Calculated properties

CdZn3Ni4Pd2Pt2O16 (C2) was studied in Slack's formula on r²SCAN+U's elastic constants, where its κL (Slack, 300 K) equals 1.7 W m⁻¹ K⁻¹.
Within Slack's formula on r²SCAN's elastic constants, PON (I41/a) is found to have a κL (Slack, 300 K) of 21.7 W m⁻¹ K⁻¹.
TlLa2VMo2O12 (C2/c) was studied in Slack's formula on r²SCAN's elastic constants, where its κL (Slack, 300 K) equals 0.8 W m⁻¹ K⁻¹.
CuPt2TiO7 (P-1) was studied in Slack's formula on r²SCAN+U's elastic constants, where its κL (Slack, 300 K) equals 3.1 W m⁻¹ K⁻¹.
Within Slack's formula on r²SCAN+rVV10's elastic constants, Zn2InPSe2 (P3m1) is found to have a κL (Slack, 300 K) of 4.3 W m⁻¹ K⁻¹.
Within Slack's formula on r²SCAN+rVV10's elastic constants, MgBeTe2 (I-42d) is found to have a κL (Slack, 300 K) of 2.9 W m⁻¹ K⁻¹.
LuCuO2 (P63/mmc) was studied in Slack's formula on r²SCAN's elastic constants, where its κL (Slack, 300 K) equals 2.1 W m⁻¹ K⁻¹.